First-principles data

crystal & space group & case & theory & result \\
\hline
tetragonal GeO2 & - & nearest-neighbor Si(Ge)–As(Ge) pair, -1 charge state, C_2v configuration & DFT (r2SCAN) & mean distance from Si to 4 O neighbours (for the defect's Si) 1.761 Å; net spin moment 0 μB \\
cubic Y2O3 & Ia-3 & nearest-neighbor Si(Y)–Ca(Y) pair, C1-symmetric defect with net charge 0 & RPBE at r2SCAN's lattice & mean distance from Si to 4 O neighbours (for the defect's Si) 1.698 Å \\
HfZrO4 & Pc & Si on Hf's site next to W on Hf's site, polar orthorhombic phase, Hf and Zr in alternate (001) planes, charge +2, C1 symmetry & DFT (r2SCAN) & mean distance from Si to 4 O neighbours (for the defect's Si, 96-site cell, one k-point) 1.663 Å; net spin moment 0 μB \\